First-principles data

formula & symmetry & case & theory & remark & result \\
\hline
tetragonal intermetallic ZrRh₂Cu & P4/mmm, No. 123 & Pt substitutional on Cu, substituted fraction x = 1/8 & PET-OMAD-S (machine-learned potential) & - & ΔE_sub -0.82 eV \\
MoRh2Cu & I4/mmm & neutral Cu-on-Rh antisite, 32-atom cell, from the pure elements & BEEF-vdW & doubtful: it includes the strain energy of another functional's geometry & E_f 0.62 eV \\